First-principles data

| formula | system | theory | remark | result |
|---|---|---|---|---|
| amorphous mixed oxide of indium, gallium and zinc in the atomic proportions 2:1:1 | Ga atom (bonded to 5 O at 1.87 to 2.03 Å), quenched sample no. 4, free of defects | LAK on r2SCAN geometries | such values missed their lab check; a learned potential made the glass | ⁷¹Ga quadrupolar coupling constant C_Q -6.1 MHz |
| amorphous InGaZnO4 of low density (5.53 g/cm³) | Ga atom (bonded to 4 O; 3.93 Å from the defect) at an O vacancy holding one H (charge +1; as H on metal; the missing O was bonded to 1 In and 2 Zn; nearest metals Zn at 1.5 Å, Zn at 1.6 Å, In at 2.5 Å, Ga at 2.9 Å and Zn at 3.4 Å) | HSE06 on r2SCAN geometries | such values missed their lab check; a learned potential made the glass | ⁷¹Ga quadrupolar coupling constant C_Q -15.9 MHz |
| amorphous In-Ga-Zn oxide (In:Ga:Zn = 2:1:3) | Ga atom (bonded to 5 O; 3.82 Å from the defect) at interstitial H (charge -1; as H on metal; nearest metals In at 1.8 Å, In at 2.5 Å, In at 2.9 Å, In at 3.2 Å and Zn at 3.3 Å) | HSE06 on r2SCAN geometries | such values missed their lab check; a learned potential made the glass; usually not the lowest form at this charge | ⁷¹Ga quadrupolar coupling constant C_Q 21.0 MHz |
| amorphous In-Ga-Zn oxide (In:Ga:Zn = 1:1:2) | Ga atom (bonded to 4 O; 3.44 Å from the defect) at an O vacancy holding one H (charge +1; as H on metal; the missing O was bonded to 2 In and 2 Zn; nearest metals Zn at 1.9 Å, In at 2.1 Å, In at 2.5 Å, Zn at 3.0 Å and Ga at 3.4 Å) | r²SCAN | such values missed their lab check; a learned potential made the glass | ⁷¹Ga quadrupolar coupling constant C_Q 16.1 MHz; η (EFG) 0.57 |